RPBE on rescaled rev-vdW-DF2 geometries run on Br substituting for one W atom at a depth of 5.1 Å in Si-terminated tetragonal WSi2(112) (remark: the same calculation in rev-vdW-DF2 missed its lab check on pure metals; metastable, as a structure with a displaced host atom lies lower) finished: substitution energy ΔE_sub (Br source: HBr gas minus 0.5 H2, W sink: solid W) = 7.34 eV
BEEF-vdW on rescaled rev-vdW-DF2 geometries run on Br-doped stepped Rh(211) (one dopant atom on the Rh site 4.5 Å below the surface) (remark: the same calculation in rev-vdW-DF2 missed its lab check on pure metals) finished: substitution energy ΔE_sub (Br source: HBr gas minus 0.5 H2, Rh sink: solid Rh) = 3.28 eV
rev-vdW-DF2 run on one nitrogen atom replacing a host atom in the outermost atomic plane of the stepped (211) face of iridium, N shifts off the site during geometry optimization (remark: this method missed its lab check on pure metals) finished: substitutional impurity formation energy (μ_N set by gaseous NH3 minus 3/2 H2, μ_Ir by bulk solid Ir) = 0.98 eV, solute segregation energy (zero at the corresponding site 4.6 Å deep, negative where this site is more stable) = -3.53 eV
BEEF-vdW on rescaled rev-vdW-DF2 geometries run on single S-for-Ta substitution 4.2 Å under the terminating Si plane of TaSi2(10-12), S shifts off the site during geometry optimization (remark: the same calculation in rev-vdW-DF2 missed its lab check on pure metals) finished: substitutional formation energy E_f (μ_S from gaseous H2S minus H2, μ_Ta from bulk solid Ta) = 4.29 eV
r2SCAN+rVV10 on rescaled rev-vdW-DF2 geometries run on phosphorus replacing one aluminum atom in the outermost layer of the (110) surface of IrAl terminated by aluminum and iridium (remark: the same calculation in rev-vdW-DF2 missed its lab check on pure metals) finished: substitutional impurity formation energy (μ_P set by gaseous PH3 minus 3/2 H2, μ_Al by bulk solid Al) = 0.91 eV, solute segregation energy (zero at the corresponding site 4.4 Å deep, negative where this site is more stable) = -2.01 eV
rev-vdW-DF2 run on Ru(10-10) with one Ru atom 0.7 Å below the surface replaced by Ti (remark: this method missed its lab check on pure metals) finished: energy to replace one ruthenium atom with titanium using the elemental solids as reservoirs = -1.58 eV, solute segregation energy (zero at the corresponding site 4.6 Å deep, negative where this site is more stable) = -0.48 eV
r2SCAN+rVV10 on rescaled rev-vdW-DF2 geometries run on single Ag-for-Nb substitution 1.2 Å under the terminating Si plane of NbSi2(10-12) (remark: the same calculation in rev-vdW-DF2 missed its lab check on pure metals) finished: energy to replace one niobium atom with silver using the elemental solids as reservoirs = 2.22 eV, solute segregation energy (zero at the corresponding site 4.1 Å deep, negative where this site is more stable) = -1.66 eV
BEEF-vdW on rescaled rev-vdW-DF2 geometries run on Al substituting for one Ni atom at a depth of 5.0 Å in Ni/Si-terminated NiSi(010), lattice constants ordered b < a < c (remark: the same calculation in rev-vdW-DF2 missed its lab check on pure metals) finished: ΔE for host + Al(s) → host with Al replacing one Ni + Ni(s, ferromagnetic) = 1.87 eV
rev-vdW-DF2 run on Mg in place of one Ni atom 2.1 Å below the Al/Ni-terminated NiAl(110) surface (remark: this method missed its lab check on pure metals) finished: ΔE for host + Mg(s) → host with Mg replacing one Ni + Ni(s, ferromagnetic) = 1.77 eV, solute segregation energy (zero at the corresponding site 4.2 Å deep, negative where this site is more stable) = -0.33 eV
RPBE on rescaled rev-vdW-DF2 geometries run on substitutional Ag on one Si site 5.1 Å below the Si-terminated PtSi(011) surface, lattice constants ordered b < a < c (remark: the same calculation in rev-vdW-DF2 missed its lab check on pure metals) finished: energy to replace one silicon atom with silver using the elemental solids as reservoirs = 1.21 eV
RPBE on rescaled rev-vdW-DF2 geometries run on Cu(111) with one Cu atom 4.1 Å below the surface replaced by Ga (remark: the same calculation in rev-vdW-DF2 missed its lab check on pure metals) finished: substitutional impurity formation energy (μ_Ga set by gaseous GaH3 minus 3/2 H2, μ_Cu by bulk solid Cu) = -1.52 eV
BEEF-vdW on rescaled rev-vdW-DF2 geometries run on Cu in place of one Si atom in the top plane of the Si-terminated MnP-type RhSi(011) surface, lattice constants ordered b < a < c (remark: the same calculation in rev-vdW-DF2 missed its lab check on pure metals) finished: energy to replace one silicon atom with copper using the elemental solids as reservoirs = 1.60 eV, solute segregation energy (zero at the corresponding site 4.2 Å deep, negative where this site is more stable) = -0.72 eV
rev-vdW-DF2 run on Mo(111) with one Mo atom 2.5 Å below the surface replaced by Sn (remark: this method missed its lab check on pure metals) finished: ΔE_sub for host + α-Sn(s) → Sn-substituted host + Mo(s) = 1.27 eV, solute segregation energy (zero at the corresponding site 5.2 Å deep, negative where this site is more stable) = 0.18 eV
DFT (r2SCAN) run on Ir_Ta in a-TaC, avg. over sites (remark: not checked against measurements; a learned potential made the glass) finished: E_f of the substitutional defect relative to bulk Ir and bulk Ta = 1.97 eV
rev-vdW-DF2 run on Al in place of one Si atom 2.7 Å below the Si-terminated hexagonal MoSi2(10-11) surface (remark: this method missed its lab check on pure metals) finished: energy to replace one silicon atom with aluminum using the elemental solids as reservoirs = 0.06 eV, solute segregation energy (zero at the corresponding site 4.5 Å deep, negative where this site is more stable) = -0.01 eV
BEEF-vdW on rescaled rev-vdW-DF2 geometries run on W in place of one Si atom 3.5 Å below the Ni-terminated δ-Ni2Si(100) surface, axes b < a < c (remark: the same calculation in rev-vdW-DF2 missed its lab check on pure metals; the clean slab may be magnetic; metastable, as a structure with a displaced host atom lies lower) finished: energy to replace one silicon atom with tungsten using the elemental solids as reservoirs = 2.79 eV
RPBE on r2SCAN geometries run on Al_Ta in a-Ru50Ta50, avg. over sites (remark: not checked against measurements; a learned potential made the glass; only 2 sites gave a value) finished: E_f of the substitutional defect relative to bulk Al and bulk Ta = -0.23 eV
rev-vdW-DF2 run on substitutional O on one Si site 0.4 Å below the Si-terminated ZrSi2(021) surface, axes c < a < b, O relaxes off the site (remark: this method missed its lab check on pure metals) finished: substitutional formation energy E_f (μ_O from gaseous H2O minus H2, μ_Si from bulk solid Si) = -0.85 eV, solute segregation energy (zero at the corresponding site 5.3 Å deep, negative where this site is more stable) = -2.74 eV
rev-vdW-DF2 run on As in place of one Si atom 4.6 Å below the Si/Ti-terminated C54-TiSi2(131) surface, axes a < b < c (remark: this method missed its lab check on pure metals) finished: substitutional impurity formation energy (μ_As set by gaseous AsH3 minus 3/2 H2, μ_Si by bulk solid Si) = -0.87 eV
rev-vdW-DF2 run on single S-for-Ru substitution 1.3 Å under the terminating Al plane of RuAl(100) (remark: this method missed its lab check on pure metals; metastable, as the impurity lies over 1 eV lower away from the site) finished: substitutional formation energy E_f (μ_S from gaseous H2S minus H2, μ_Ru from bulk solid Ru) = 1.57 eV, solute segregation energy (zero at the corresponding site 4.3 Å deep, negative where this site is more stable) = 0.27 eV
rev-vdW-DF2 run on Ag substituting for one Si atom in the top layer of the Co/Si-terminated CoSi(100) surface (remark: this method missed its lab check on pure metals; the clean slab may be magnetic) finished: energy to replace one silicon atom with silver using the elemental solids as reservoirs = 1.84 eV
RPBE on rescaled rev-vdW-DF2 geometries run on single Ni-for-Si substitution 0.4 Å under the terminating Sc plane of ScSi(010), axes c < a < b (remark: the same calculation in rev-vdW-DF2 missed its lab check on pure metals) finished: substitution energy E_sub (Ni from FM bulk Ni, Si to bulk Si) = 0.56 eV
BEEF-vdW on rescaled rev-vdW-DF2 geometries run on Ti substituting for one Al atom at a depth of 2.5 Å in Al/Sc-terminated Al3Sc(111) (remark: the same calculation in rev-vdW-DF2 missed its lab check on pure metals) finished: energy to replace one aluminum atom with titanium using the elemental solids as reservoirs = 0.75 eV, solute segregation energy (zero at the corresponding site 4.9 Å deep, negative where this site is more stable) = -0.09 eV
rev-vdW-DF2 run on Ni in place of one Co atom 3.8 Å below the Si-terminated CoSi2(111) surface (remark: this method missed its lab check on pure metals; the thin clean slab is slightly more stable with its upper planes slid) finished: substitution energy (Ni taken from ferromagnetic solid Ni, Co returned to ferromagnetic solid Co) = 0.02 eV